DFT results

Within r2SCAN+rVV10, the potassium rhenium chloride KReCl6 [F-43m] is found to have an ε′(633 nm) of 4.6 and an optical dielectric constant (imaginary part, 633 nm) of 0.58. Within r²SCAN, the barium silicide Ba2Si3 [Cmcm] is found to have an ε′(633 nm) of 4.0 and an optical dielectric constant (imaginary part, 633 nm) of 5.2. Within r²SCAN, the Y-Pt-In compound YPt6In [P4/mmm] is found to have an ε′(633 nm) of 7.7 and an optical dielectric constant (imaginary part, 633 nm) of 29. Within r²SCAN, the Y-Ni-Rh compound YNi2Rh3 [P6/mmm] is found to have an ε′(633 nm) of -13 and an optical dielectric constant (imaginary part, 633 nm) of 26. the Y-Ni-Cu compound Y2Ni5Cu5 [Pmmm] was studied in r²SCAN, where its ε′(633 nm) equals -10 and its optical dielectric constant (imaginary part, 633 nm) equals 19. the Sc-Cu-In compound ScCuIn [Pmma] was studied in r²SCAN, where its ε′(633 nm) equals -3.0 and its optical dielectric constant (imaginary part, 633 nm) equals 21. Within r2SCAN+rVV10, AgSb2TeSe3 [R-3m] is found to have an ε′(633 nm) of 22 and an optical dielectric constant (imaginary part, 633 nm) of 10. Within r²SCAN, Zr3PdPt2ZnAl2 [Amm2] is found to have an ε′(633 nm) of 2.1 and an optical dielectric constant (imaginary part, 633 nm) of 31. Within r²SCAN, TiNb5Pt2 [P-4m2] is found to have an ε′(633 nm) of -6.0 and an optical dielectric constant (imaginary part, 633 nm) of 37. Within r²SCAN, the Ta-Nb-W compound Ta2Nb5W [I4/mmm] is found to have an ε′(633 nm) of -0.73 and an optical dielectric constant (imaginary part, 633 nm) of 18. the barium calcium gold silicide BaCaAu5Si2 [P4/mmm] was studied in r²SCAN, where its ε′(633 nm) equals -4.7 and its optical dielectric constant (imaginary part, 633 nm) equals 12. Hf2PS [R3m] was studied in r²SCAN, where its ε′(633 nm) equals -7.6 and its optical dielectric constant (imaginary part, 633 nm) equals 24. Within r²SCAN, the Ca-Pt-Al compound CaPtAl4 [Pmma] is found to have an ε′(633 nm) of 8.5 and an optical dielectric constant (imaginary part, 633 nm) of 44. NaClF5 [Cmcm] was studied in r²SCAN, where its ε′(633 nm) equals 1.2 and its optical dielectric constant (imaginary part, 633 nm) equals 0.12. Within r²SCAN, the titanium tin carbide Ti6Sn2C [P-3m1] is found to have an ε′(633 nm) of 2.9 and an optical dielectric constant (imaginary part, 633 nm) of 14. Within r²SCAN, the Sr-In compound Sr3In [P4/mmm] is found to have an ε′(633 nm) of -7.2 and an optical dielectric constant (imaginary part, 633 nm) of 5.5.